First-principles data

At the DFT (r2SCAN) level, Sr2Zn2Al (space group Immm) shows an interband ε2 (0.5 eV) of 19, an interband ε2 (0.75 eV) of 28, an interband ε2 (1 eV) of 38, an interband ε2 (1.25 eV) of 25, an interband ε2 (1.5 eV) of 24 and an interband ε2 (2 eV) of 15.
At the DFT (r2SCAN) level, tetragonal Ta₄Ru₅Zn (space group P4/mmm) shows an interband ε2 (3 eV) of 28 and an interband ε2 (5 eV) of 14.
According to DFT (r2SCAN), monoclinic Sr₄RhAg₂ (space group C2/m) has an interband ε2 (3 eV) of 4.9 and an interband ε2 (5 eV) of 2.1.
According to DFT (r2SCAN), monoclinic La₄PdPt₂ (space group C2/m) has an interband ε2 (0.5 eV) of 70, an interband ε2 (0.75 eV) of 49, an interband ε2 (1 eV) of 34, an interband ε2 (1.25 eV) of 26, an interband ε2 (1.5 eV) of 19 and an interband ε2 (2 eV) of 14.
At the DFT (r2SCAN) level, Y6Mg23Te (space group Fm-3m) shows an interband ε2 (0.5 eV) of 76, an interband ε2 (0.75 eV) of 72, an interband ε2 (1 eV) of 51, an interband ε2 (1.25 eV) of 41, an interband ε2 (1.5 eV) of 24 and an interband ε2 (2 eV) of 21.
At the DFT (r2SCAN) level, cubic TaNb₆Ir (space group Pm3̄) shows an interband ε2 (3 eV) of 18 and an interband ε2 (5 eV) of 13.
According to DFT (r2SCAN), tetragonal Sc₅IrZn₄ (space group P4/mmm) has an interband ε2 (3 eV) of 9.9 and an interband ε2 (5 eV) of 10.
At the DFT (r2SCAN) level, orthorhombic Y₂CuGa₃ (space group Fmmm) shows an interband ε2 (3 eV) of 11 and an interband ε2 (5 eV) of 10.
According to DFT (r2SCAN), orthorhombic LiAm₂O₃ (space group Immm) has an interband ε2 (3 eV) of 1.5 and an interband ε2 (5 eV) of 2.5.
At the DFT (r2SCAN) level, tetragonal Mg₂IrAu (space group P4/mmm) shows an interband ε2 (0.5 eV) of 33, an interband ε2 (0.75 eV) of 29, an interband ε2 (1 eV) of 42, an interband ε2 (1.25 eV) of 40, an interband ε2 (1.5 eV) of 29 and an interband ε2 (2 eV) of 19.
According to DFT (r2SCAN), orthorhombic ordered Sc₃.₅In₁.₅N (space group Cmmm) has an interband ε2 (0.5 eV) of 25, an interband ε2 (0.75 eV) of 14, an interband ε2 (1 eV) of 16, an interband ε2 (1.25 eV) of 16, an interband ε2 (1.5 eV) of 20 and an interband ε2 (2 eV) of 18.
At the r2SCAN+rVV10 level, CuAsBr (space group R-3m) shows an interband ε2 (0.5 eV) of 2.9, an interband ε2 (0.75 eV) of 3.5, an interband ε2 (1 eV) of 6.4, an interband ε2 (1.25 eV) of 7.4, an interband ε2 (1.5 eV) of 4.3 and an interband ε2 (2 eV) of 5.1.
At the DFT (r2SCAN) level, orthorhombic Cu₂SnSeS₂ (space group Cmc2₁) shows an interband ε2 (3 eV) of 6.5 and an interband ε2 (5 eV) of 8.0.
At the r2SCAN+rVV10 level, PrBi (space group P4/mmm) shows an interband ε2 (0.5 eV) of 41, an interband ε2 (0.75 eV) of 28, an interband ε2 (1 eV) of 27, an interband ε2 (1.25 eV) of 23, an interband ε2 (1.5 eV) of 20 and an interband ε2 (2 eV) of 19.
According to DFT (r2SCAN), tetragonal ThCd₂Pb (space group P4/mmm) has an interband ε2 (3 eV) of 10 and an interband ε2 (5 eV) of 9.5.
According to DFT (r2SCAN), SrMg2Si (space group P4/nmm) has an interband ε2 (0.5 eV) of 7.9, an interband ε2 (0.75 eV) of 15, an interband ε2 (1 eV) of 13, an interband ε2 (1.25 eV) of 15, an interband ε2 (1.5 eV) of 13 and an interband ε2 (2 eV) of 26.